Computed values

With transition-state theory on r2SCAN+rVV10, we obtain for a single Pt adatom on a 1-ML pseudomorphic Pt film on Ir(111) (remark: not checked against measurements; the added element's arrangement is assumed) a rate per path of hopping in the easiest direction (25 °C) of 4.9e+07 s⁻¹, a rate per path of hopping in the easiest direction (100 °C) of 4e+08 s⁻¹, a rate per path of hopping in the easiest direction (250 °C) of 4.4e+09 s⁻¹ and a rate per path of hopping in the easiest direction (400 °C) of 1.7e+10 s⁻¹.